DFT results

| compound | case | theory | remark | ¹⁷O quadrupolar coupling constant C_Q [MHz] |
|---|---|---|---|---|
| a-InGaZnO4 (cooling rate 270 K/ps) | O atom (bonded to 1 In and 2 Ga; to 2 In and 1 Ga without the defect; 3.05 Å from the defect) at interstitial H (charge -1; as H on metal; nearest metals In at 1.8 Å, Zn at 2.1 Å, In at 2.8 Å, Ga at 3.1 Å and Zn at 3.3 Å) | HSE06 on r²SCAN geometries | such values missed their lab check; a learned potential made the glass; usually not the lowest form at this charge; includes a lasting rearrangement of the glass | 5.24 |